Ru in P6$_{3}$/mmc, No. 194, random distribution of P on the Ru sublattice, concentration of 12.0 per 100 host sites
functional: r²SCAN on PBEsol geometries
DOS at E$_{F}$: 0.78 states/(eV atom)

Mo3Al in Pm-3n, antisite disorder, long-range order parameter 0.75, where 1 is ordered and 0 random
functional: r²SCAN on PBEsol geometries
DOS at E$_{F}$: 0.53 states/(eV atom)
total energy per atom referenced to the perfect lattice: 0.112 eV/atom

NiAl in Pm$\bar{3}$m, No. 221, antisite mixing between the sublattices, long-range order parameter S = 0.75, with 1 fully ordered and 0 fully disordered
functional: LDA on PBEsol geometries
DOS at E$_{F}$: 0.41 states/(eV atom)
total energy per atom referenced to the perfect lattice: 0.140 eV/atom

RuSi in Pm$\bar{3}$m, No. 221, free-standing wire, 0.78 nm across and running along [110],, 16 atoms/cell, cell formula Ru$_{8}$Si$_{8}$
functional: r2SCAN meta-GGA
remark: magnetic here, unlike the bulk, perhaps spuriously
DOS at E$_{F}$: 0.561 states/(eV atom)

Ir in Fm$\bar{3}$m, No. 225, freestanding 0.77 nm thick membrane with (100) surface orientation, made, thickness: 4 atomic layers, adsorbate: O (ordered, top side only), coverage: 6.7 atoms/nm²
functional: PBEsol + non-self-consistent spin-orbit coupling on rescaled r²SCAN geometries
DOS at E$_{F}$ per conductor atom: 1.21 states/(eV atom)

Al$_{3}$Zr in I4/mmm, No. 139, random distribution of Zr on the Al sublattice, Al3Zr-type structure, defects on 8% of Al positions, 5.8 per 100 lattice sites overall
functional: DFT (PBEsol)
DOS at E$_{F}$: 0.39 states/(eV atom)

WSi$_{2}$ in I4/mmm, No. 139, freestanding 0.91 nm thick membrane with (110) surface orientation, made, 4-layer slab
functional: PBEsol + non-self-consistent spin-orbit coupling on rescaled r²SCAN geometries
DOS at E$_{F}$: 0.484 states/(eV atom)

Ni$_{2}$Si in Pnma, No. 62, random distribution of Ni on the Si sublattice, 3.1 defects per 100 lattice sites, i.e. 9% of the Si sublattice
functional: DFT (PBEsol)
DOS at E$_{F}$: 0.44 states/(eV atom)

Ta in Im$\bar{3}$m, No. 229, free-standing wire, 0.75 nm across and running along [111],, 7 atoms per period
functional: PBEsol on rescaled r²SCAN geometries
remark: functionals differ widely on its moments
DOS at E$_{F}$: 1.52 states/(eV atom)

Mo$_{3}$Si in Pm$\bar{3}$n, No. 223, free-standing wire, 0.42 nm across and running along [111],, 8 atoms/cell, cell formula Mo$_{6}$Si$_{2}$
functional: PBEsol on rescaled r²SCAN geometries
remark: partly reconstructed from the ideal cut
smeared DOS at E$_{F}$ (Fermi level inside the gap): 0.0003 states/(eV atom)

NbAs in I4$_{1}$md, No. 109, freestanding 0.59 nm thick membrane with (001) surface orientation, made, 4 atomic layers thick, inequivalent surfaces, Nb-terminated top covered by an ordered oxygen overlayer at 8.3 atoms nm⁻²
functional: RPBE on rescaled r²SCAN geometries
DOS at E$_{F}$ per conductor atom: 0.390 states/(eV atom)

W in Im-3m, free-standing 1.65 nm diameter [111] nanowire, 37 atoms per repeat
functional: RPBE on rescaled r²SCAN geometries
DOS at E$_{F}$: 0.668 states/(eV atom)